Calculated properties

[G0W0@ωB97X-D3(BJ)//ωB97X-D3(BJ)] gaseous AlH(CF3), name: hydrido(trifluoromethyl)aluminium (remark: not checked against measurements): EB of occupied level 7 (numbered from the HOMO, degenerate levels grouped) = 15.4 eV, EB of occupied level 8 (numbered from the HOMO, degenerate levels grouped) = 16.5 eV, EB of occupied level 9 (numbered from the HOMO, degenerate levels grouped) = 19.1 eV, EB of occupied level 10 (numbered from the HOMO, degenerate levels grouped) = 19.6 eV, EB of occupied level 11 (numbered from the HOMO, degenerate levels grouped) = 23.0 eV, EB of occupied level 12 (numbered from the HOMO, degenerate levels grouped) = 37.6 eV
[G0W0@ωB97X-D3(BJ)//ωB97X-D3(BJ)] gaseous HfCp2Cl2, name: dichlorobis(cyclopentadienyl)hafnium (remark: not checked against measurements): EB of occupied level 7 (numbered from the HOMO, degenerate levels grouped) = 13.5 eV, EB of occupied level 8 (numbered from the HOMO, degenerate levels grouped) = 13.6 eV, EB of occupied level 9 (numbered from the HOMO, degenerate levels grouped) = 14.2 eV, EB of occupied level 10 (numbered from the HOMO, degenerate levels grouped) = 14.5 eV, EB of occupied level 11 (numbered from the HOMO, degenerate levels grouped) = 18.0 eV, EB of occupied level 12 (numbered from the HOMO, degenerate levels grouped) = 18.5 eV
[G0W0@ωB97X-D3(BJ)//ωB97X-D3(BJ)] gaseous LaI3, name: lanthanum triiodide (remark: not checked against measurements): EB of occupied level 7 (numbered from the HOMO, degenerate levels grouped) = 20.5 eV, EB of occupied level 8 (numbered from the HOMO, degenerate levels grouped) = 27.2 eV
[G0W0@ωB97X-D3(BJ)//ωB97X-D3(BJ)] gaseous SO2H2, name: dihydridodioxosulfur (remark: not checked against measurements): EB of occupied level 7 (numbered from the HOMO, degenerate levels grouped) = 23.4 eV, EB of occupied level 8 (numbered from the HOMO, degenerate levels grouped) = 32.2 eV, EB of occupied level 9 (numbered from the HOMO, degenerate levels grouped) = 34.8 eV
[G0W0@ωB97X-D3(BJ)//ωB97X-D3(BJ)] gaseous TiF3Cl, name: chlorotrifluorotitanium (remark: not checked against measurements): EB of occupied level 7 (numbered from the HOMO, degenerate levels grouped) = 25.1 eV, EB of occupied level 8 (numbered from the HOMO, degenerate levels grouped) = 36.8 eV
[G0W0@ωB97X-D3(BJ)//ωB97X-D3(BJ)] gaseous Mo(MeCp)(CO)(NO), name: carbonyl(methylcyclopentadienyl)(nitrosyl)molybdenum (remark: not checked against measurements): EB of occupied level 7 (numbered from the HOMO, degenerate levels grouped) = 14.0 eV, EB of occupied level 8 (numbered from the HOMO, degenerate levels grouped) = 14.4 eV, EB of occupied level 9 (numbered from the HOMO, degenerate levels grouped) = 14.7 eV, EB of occupied level 10 (numbered from the HOMO, degenerate levels grouped) = 14.8 eV, EB of occupied level 11 (numbered from the HOMO, degenerate levels grouped) = 14.8 eV, EB of occupied level 12 (numbered from the HOMO, degenerate levels grouped) = 15.1 eV
[G0W0@ωB97X-D3(BJ)//ωB97X-D3(BJ)] gaseous V(NH2)3, name: triamidovanadium (remark: not checked against measurements): EB of occupied level 7 (numbered from the HOMO, degenerate levels grouped) = 12.3 eV, EB of occupied level 8 (numbered from the HOMO, degenerate levels grouped) = 12.6 eV, EB of occupied level 9 (numbered from the HOMO, degenerate levels grouped) = 13.2 eV, EB of occupied level 10 (numbered from the HOMO, degenerate levels grouped) = 13.4 eV, EB of occupied level 11 (numbered from the HOMO, degenerate levels grouped) = 15.8 eV, EB of occupied level 12 (numbered from the HOMO, degenerate levels grouped) = 25.4 eV
[G0W0@ωB97X-D3(BJ)//ωB97X-D3(BJ)] gaseous SiH2(vinyl), name: dihydrido(vinyl)silicon (remark: not checked against measurements): EB of occupied level 7 (numbered from the HOMO, degenerate levels grouped) = 15.8 eV, EB of occupied level 8 (numbered from the HOMO, degenerate levels grouped) = 17.1 eV, EB of occupied level 9 (numbered from the HOMO, degenerate levels grouped) = 17.5 eV, EB of occupied level 10 (numbered from the HOMO, degenerate levels grouped) = 19.6 eV, EB of occupied level 11 (numbered from the HOMO, degenerate levels grouped) = 24.5 eV
[G0W0@ωB97X-D3(BJ)//ωB97X-D3(BJ)] gaseous V(OMe)3, name: trimethoxovanadium (remark: not checked against measurements): EB of occupied level 7 (numbered from the HOMO, degenerate levels grouped) = 11.1 eV, EB of occupied level 8 (numbered from the HOMO, degenerate levels grouped) = 11.2 eV, EB of occupied level 9 (numbered from the HOMO, degenerate levels grouped) = 14.5 eV, EB of occupied level 10 (numbered from the HOMO, degenerate levels grouped) = 15.0 eV, EB of occupied level 11 (numbered from the HOMO, degenerate levels grouped) = 15.1 eV, EB of occupied level 12 (numbered from the HOMO, degenerate levels grouped) = 15.3 eV
[G0W0@ωB97X-D3(BJ)//ωB97X-D3(BJ)] gaseous Ir(hfac)(CO), name: carbonyl(hexafluoroacetylacetonato)iridium (remark: not checked against measurements): EB of occupied level 7 (numbered from the HOMO, degenerate levels grouped) = 13.3 eV, EB of occupied level 8 (numbered from the HOMO, degenerate levels grouped) = 15.2 eV, EB of occupied level 9 (numbered from the HOMO, degenerate levels grouped) = 15.3 eV, EB of occupied level 10 (numbered from the HOMO, degenerate levels grouped) = 15.6 eV, EB of occupied level 11 (numbered from the HOMO, degenerate levels grouped) = 15.8 eV, EB of occupied level 12 (numbered from the HOMO, degenerate levels grouped) = 16.0 eV
[G0W0@ωB97X-D3(BJ)//ωB97X-D3(BJ)] gaseous B(SH)3, name: tris(sulfanyl)borane (remark: not checked against measurements): EB of occupied level 7 (numbered from the HOMO, degenerate levels grouped) = 22.7 eV, EB of occupied level 8 (numbered from the HOMO, degenerate levels grouped) = 24.5 eV
[G0W0@ωB97X-D3(BJ)//ωB97X-D3(BJ)] gaseous Mn(MeCp)(CO), name: carbonyl(methylcyclopentadienyl)manganese (remark: not checked against measurements): EB of occupied level 7 (numbered from the HOMO, degenerate levels grouped) = 10.0 eV, EB of occupied level 8 (numbered from the HOMO, degenerate levels grouped) = 10.5 eV, EB of occupied level 9 (numbered from the HOMO, degenerate levels grouped) = 10.8 eV, EB of occupied level 10 (numbered from the HOMO, degenerate levels grouped) = 12.5 eV, EB of occupied level 11 (numbered from the HOMO, degenerate levels grouped) = 12.8 eV, EB of occupied level 12 (numbered from the HOMO, degenerate levels grouped) = 13.0 eV
[G0W0@ωB97X-D3(BJ)//ωB97X-D3(BJ)] gaseous RuF, name: ruthenium monofluoride (remark: not checked against measurements): EB of occupied level 7 (numbered from the HOMO, degenerate levels grouped) = 13.8 eV, EB of occupied level 8 (numbered from the HOMO, degenerate levels grouped) = 33.1 eV
[G0W0@ωB97X-D3(BJ)//ωB97X-D3(BJ)] gaseous NCO, name: the neutral radical of the isocyanato ligand (remark: not checked against measurements): EB of occupied level 7 (numbered from the HOMO, degenerate levels grouped) = 17.2 eV, EB of occupied level 8 (numbered from the HOMO, degenerate levels grouped) = 17.8 eV, EB of occupied level 9 (numbered from the HOMO, degenerate levels grouped) = 19.0 eV, EB of occupied level 10 (numbered from the HOMO, degenerate levels grouped) = 19.4 eV, EB of occupied level 11 (numbered from the HOMO, degenerate levels grouped) = 29.1 eV, EB of occupied level 12 (numbered from the HOMO, degenerate levels grouped) = 30.1 eV
[G0W0@ωB97X-D3(BJ)//ωB97X-D3(BJ)] gaseous ReO3Br, name: bromotrioxorhenium (remark: not checked against measurements): EB of occupied level 7 (numbered from the HOMO, degenerate levels grouped) = 16.2 eV, EB of occupied level 8 (numbered from the HOMO, degenerate levels grouped) = 25.6 eV, EB of occupied level 9 (numbered from the HOMO, degenerate levels grouped) = 29.8 eV
[G0W0@ωB97X-D3(BJ)//ωB97X-D3(BJ)] gaseous Ta(NEtMe)2, name: bis(ethylmethylamido)tantalum (remark: not checked against measurements): EB of occupied level 7 (numbered from the HOMO, degenerate levels grouped) = 12.7 eV, EB of occupied level 8 (numbered from the HOMO, degenerate levels grouped) = 12.7 eV, EB of occupied level 9 (numbered from the HOMO, degenerate levels grouped) = 13.3 eV, EB of occupied level 10 (numbered from the HOMO, degenerate levels grouped) = 14.1 eV, EB of occupied level 11 (numbered from the HOMO, degenerate levels grouped) = 14.7 eV, EB of occupied level 12 (numbered from the HOMO, degenerate levels grouped) = 14.8 eV
[G0W0@ωB97X-D3(BJ)//ωB97X-D3(BJ)] gaseous BH3(OMe2), name: (dimethyl ether)trihydridoboron: EB of occupied level 7 (numbered from the HOMO, degenerate levels grouped) = 15.6 eV, EB of occupied level 8 (numbered from the HOMO, degenerate levels grouped) = 17.6 eV, EB of occupied level 9 (numbered from the HOMO, degenerate levels grouped) = 17.7 eV, EB of occupied level 10 (numbered from the HOMO, degenerate levels grouped) = 19.0 eV
[G0W0@ωB97X-D3(BJ)//ωB97X-D3(BJ)] gaseous VO2F, name: fluorodioxovanadium (remark: not checked against measurements): EB of occupied level 7 (numbered from the HOMO, degenerate levels grouped) = 15.4 eV, EB of occupied level 8 (numbered from the HOMO, degenerate levels grouped) = 15.8 eV, EB of occupied level 9 (numbered from the HOMO, degenerate levels grouped) = 16.3 eV, EB of occupied level 10 (numbered from the HOMO, degenerate levels grouped) = 28.9 eV, EB of occupied level 11 (numbered from the HOMO, degenerate levels grouped) = 36.1 eV
[G0W0@ωB97X-D3(BJ)//ωB97X-D3(BJ)] gaseous Mg(O2CH), name: (formato)magnesium (remark: not checked against measurements): EB of occupied level 7 (numbered from the HOMO, degenerate levels grouped) = 20.4 eV, EB of occupied level 8 (numbered from the HOMO, degenerate levels grouped) = 30.6 eV, EB of occupied level 9 (numbered from the HOMO, degenerate levels grouped) = 33.7 eV
[G0W0@ωB97X-D3(BJ)//ωB97X-D3(BJ)] gaseous WH2, name: tungsten dihydride (remark: not checked against measurements): EB of occupied level 7 (numbered from the HOMO, degenerate levels grouped) = 12.1 eV
[G0W0@ωB97X-D3(BJ)//ωB97X-D3(BJ)] gaseous W(NtBu), name: (tert-butylimido)tungsten (remark: not checked against measurements): EB of occupied level 7 (numbered from the HOMO, degenerate levels grouped) = 13.3 eV, EB of occupied level 8 (numbered from the HOMO, degenerate levels grouped) = 14.1 eV, EB of occupied level 9 (numbered from the HOMO, degenerate levels grouped) = 15.4 eV, EB of occupied level 10 (numbered from the HOMO, degenerate levels grouped) = 15.8 eV, EB of occupied level 11 (numbered from the HOMO, degenerate levels grouped) = 18.0 eV, EB of occupied level 12 (numbered from the HOMO, degenerate levels grouped) = 22.5 eV
[G0W0@ωB97X-D3(BJ)//ωB97X-D3(BJ)] gaseous Cr(CO)4(PH3), name: tetracarbonyl(phosphine)chromium (remark: not checked against measurements): EB of occupied level 7 (numbered from the HOMO, degenerate levels grouped) = 14.5 eV, EB of occupied level 8 (numbered from the HOMO, degenerate levels grouped) = 14.8 eV, EB of occupied level 9 (numbered from the HOMO, degenerate levels grouped) = 15.4 eV, EB of occupied level 10 (numbered from the HOMO, degenerate levels grouped) = 15.7 eV, EB of occupied level 11 (numbered from the HOMO, degenerate levels grouped) = 16.0 eV, EB of occupied level 12 (numbered from the HOMO, degenerate levels grouped) = 18.1 eV
[G0W0@ωB97X-D3(BJ)//ωB97X-D3(BJ)] gaseous OPh, name: phenoxyl radical (remark: not checked against measurements): EB of occupied level 7 (numbered from the HOMO, degenerate levels grouped) = 12.5 eV, EB of occupied level 8 (numbered from the HOMO, degenerate levels grouped) = 13.2 eV, EB of occupied level 9 (numbered from the HOMO, degenerate levels grouped) = 13.5 eV, EB of occupied level 10 (numbered from the HOMO, degenerate levels grouped) = 13.7 eV, EB of occupied level 11 (numbered from the HOMO, degenerate levels grouped) = 14.5 eV, EB of occupied level 12 (numbered from the HOMO, degenerate levels grouped) = 14.8 eV
[G0W0@ωB97X-D3(BJ)//ωB97X-D3(BJ)] gaseous Mo(C6H6)(CO)3, name: (benzene)tricarbonylmolybdenum (remark: not checked against measurements): EB of occupied level 7 (numbered from the HOMO, degenerate levels grouped) = 15.0 eV, EB of occupied level 8 (numbered from the HOMO, degenerate levels grouped) = 15.7 eV, EB of occupied level 9 (numbered from the HOMO, degenerate levels grouped) = 15.8 eV, EB of occupied level 10 (numbered from the HOMO, degenerate levels grouped) = 16.8 eV, EB of occupied level 11 (numbered from the HOMO, degenerate levels grouped) = 17.7 eV, EB of occupied level 12 (numbered from the HOMO, degenerate levels grouped) = 18.0 eV
[G0W0@ωB97X-D3(BJ)//ωB97X-D3(BJ)] gaseous TeI3, name: tellurium triiodide (remark: not checked against measurements): EB of occupied level 7 (numbered from the HOMO, degenerate levels grouped) = 10.3 eV, EB of occupied level 8 (numbered from the HOMO, degenerate levels grouped) = 10.7 eV, EB of occupied level 9 (numbered from the HOMO, degenerate levels grouped) = 11.4 eV, EB of occupied level 10 (numbered from the HOMO, degenerate levels grouped) = 12.0 eV, EB of occupied level 11 (numbered from the HOMO, degenerate levels grouped) = 12.7 eV, EB of occupied level 12 (numbered from the HOMO, degenerate levels grouped) = 12.9 eV
[G0W0@ωB97X-D3(BJ)//ωB97X-D3(BJ)] gaseous Mo(EtCp)H2, name: (ethylcyclopentadienyl)dihydridomolybdenum (remark: not checked against measurements): EB of occupied level 7 (numbered from the HOMO, degenerate levels grouped) = 9.8 eV, EB of occupied level 8 (numbered from the HOMO, degenerate levels grouped) = 9.8 eV, EB of occupied level 9 (numbered from the HOMO, degenerate levels grouped) = 10.3 eV, EB of occupied level 10 (numbered from the HOMO, degenerate levels grouped) = 10.3 eV, EB of occupied level 11 (numbered from the HOMO, degenerate levels grouped) = 10.8 eV, EB of occupied level 12 (numbered from the HOMO, degenerate levels grouped) = 12.6 eV
[G0W0@ωB97X-D3(BJ)//ωB97X-D3(BJ)] gaseous Re(OH), name: hydroxorhenium (remark: not checked against measurements): EB of occupied level 7 (numbered from the HOMO, degenerate levels grouped) = 13.0 eV, EB of occupied level 8 (numbered from the HOMO, degenerate levels grouped) = 13.4 eV, EB of occupied level 9 (numbered from the HOMO, degenerate levels grouped) = 17.0 eV, EB of occupied level 10 (numbered from the HOMO, degenerate levels grouped) = 30.8 eV
[G0W0@ωB97X-D3(BJ)//ωB97X-D3(BJ)] gaseous CoCl2Br, name: bromodichlorocobalt (remark: not checked against measurements): EB of occupied level 7 (numbered from the HOMO, degenerate levels grouped) = 12.2 eV, EB of occupied level 8 (numbered from the HOMO, degenerate levels grouped) = 12.3 eV, EB of occupied level 9 (numbered from the HOMO, degenerate levels grouped) = 12.4 eV, EB of occupied level 10 (numbered from the HOMO, degenerate levels grouped) = 12.4 eV, EB of occupied level 11 (numbered from the HOMO, degenerate levels grouped) = 12.8 eV, EB of occupied level 12 (numbered from the HOMO, degenerate levels grouped) = 13.1 eV
[G0W0@ωB97X-D3(BJ)//ωB97X-D3(BJ)] gaseous LaCp3, name: tris(cyclopentadienyl)lanthanum (remark: not checked against measurements): EB of occupied level 7 (numbered from the HOMO, degenerate levels grouped) = 13.4 eV, EB of occupied level 8 (numbered from the HOMO, degenerate levels grouped) = 17.1 eV, EB of occupied level 9 (numbered from the HOMO, degenerate levels grouped) = 17.7 eV, EB of occupied level 10 (numbered from the HOMO, degenerate levels grouped) = 22.0 eV, EB of occupied level 11 (numbered from the HOMO, degenerate levels grouped) = 24.1 eV, EB of occupied level 12 (numbered from the HOMO, degenerate levels grouped) = 25.0 eV
[G0W0@ωB97X-D3(BJ)//ωB97X-D3(BJ)] gaseous BF3(OMe2), name: (dimethyl ether)trifluoroboron: EB of occupied level 7 (numbered from the HOMO, degenerate levels grouped) = 16.0 eV, EB of occupied level 8 (numbered from the HOMO, degenerate levels grouped) = 17.7 eV, EB of occupied level 9 (numbered from the HOMO, degenerate levels grouped) = 18.2 eV, EB of occupied level 10 (numbered from the HOMO, degenerate levels grouped) = 18.2 eV, EB of occupied level 11 (numbered from the HOMO, degenerate levels grouped) = 18.8 eV, EB of occupied level 12 (numbered from the HOMO, degenerate levels grouped) = 19.8 eV
[G0W0@ωB97X-D3(BJ)//ωB97X-D3(BJ)] gaseous Ge(allyl)2, name: bis(allyl)germanium: EB of occupied level 7 (numbered from the HOMO, degenerate levels grouped) = 13.5 eV, EB of occupied level 8 (numbered from the HOMO, degenerate levels grouped) = 14.5 eV, EB of occupied level 9 (numbered from the HOMO, degenerate levels grouped) = 14.9 eV, EB of occupied level 10 (numbered from the HOMO, degenerate levels grouped) = 15.5 eV, EB of occupied level 11 (numbered from the HOMO, degenerate levels grouped) = 15.7 eV, EB of occupied level 12 (numbered from the HOMO, degenerate levels grouped) = 16.7 eV
[G0W0@ωB97X-D3(BJ)//ωB97X-D3(BJ)] gaseous Si(nPr)(OMe)3, name: trimethoxy(propyl)silane: EB of occupied level 7 (numbered from the HOMO, degenerate levels grouped) = 12.2 eV, EB of occupied level 8 (numbered from the HOMO, degenerate levels grouped) = 12.5 eV, EB of occupied level 9 (numbered from the HOMO, degenerate levels grouped) = 13.6 eV, EB of occupied level 10 (numbered from the HOMO, degenerate levels grouped) = 13.7 eV, EB of occupied level 11 (numbered from the HOMO, degenerate levels grouped) = 14.6 eV, EB of occupied level 12 (numbered from the HOMO, degenerate levels grouped) = 15.1 eV